Within HSE06, a fluorine dopant on an oxygen site neighboring a hafnium dopant on a lanthanum site (F(O)–Hf(La)) in hexagonal La2O3 (P-3m1) (charge -1, spin 1/2, on the O site with 6 La at a mean 2.73 Å, about C1 symmetry, nucleus: La with 7 O at 2.32 to 2.79 Å, 6.68 Å from the atom with the most spin) (remark: the cell is far too small for this state; the isotropic part lacks core polarization) is found to have a smallest-magnitude principal value of the ¹³⁹La hyperfine tensor of 20.6 MHz, a principal ¹³⁹La hyperfine coupling of second-largest magnitude of 21.5 MHz and a largest-magnitude principal value of the ¹³⁹La hyperfine tensor of 21.6 MHz.